Simulation summary

Crystal, Space group, Case, Method, Result
γ-TiCu, P4/nmm, at 600 K, DFT (r2SCAN), phonon frequency below which 50% of the heat is carried 93 1/cm; phonon frequency below which 90% of the heat is carried 209 1/cm
tetradymite (Bi2STe2), -, -, r²SCAN+rVV10, percentage change in lattice constant a for a volume change of 1% 0.15; axial strain εc (%) at a volume strain of 1% 0.70
F11Hf2NaV, "C2/m, No. 12", -, hybrid DFT (HSE06), ε∞ 2.13; optical refractive index 1.46; birefringence Δn 0.002; reflectivity below the band gap 0.035; electronic polarisability 14.1 Å³ per formula unit
erbium disilicate, "P21/c, No. 14", -, DFT (r2SCAN), F_vib(50 K) 83 meV/atom; F_vib(100 K) 82 meV/atom; F_vib(200 K) 73 meV/atom; F_vib(298 K) 58 meV/atom; F_vib(600 K) -20 meV/atom; F_vib(1000 K) -176 meV/atom
Cs2P2S6, "Immm, No. 71", temp. 300 K, r²SCAN+rVV10, phonon frequency below which 50% of the heat is carried 31 1/cm; phonon frequency below which 90% of the heat is carried 78 1/cm
TeO3, R-3c, -, DFT (r2SCAN), Fröhlich coupling constant α for electrons 1.48; electron polaron binding energy Ep 106 meV; polaron-renormalized electron effective mass 0.71 m0; Fröhlich α (holes) 4.49; binding energy E_pol of a hole polaron 336 meV; polaronic hole mass 15 m0
tricopper silicide, "Pm-3m, No. 221", -, DFT (r2SCAN), Raman scattering efficiency S of the strongest mode 0 ×10⁻⁹ per cm per sr; combined scattering efficiency of all Raman-active modes 0 ×10⁻⁹ per cm per sr
α-PbO2-type magnesium hydride, -, "Mg 2p, reference: magnesium, in space group 194", DFT (r2SCAN), binding energy relative to the valence band maximum 48.67 eV; shift in binding energy -0.83 eV; initial-state contribution to the binding energy shift -2.57 eV; relaxation contribution to the binding energy shift 1.74 eV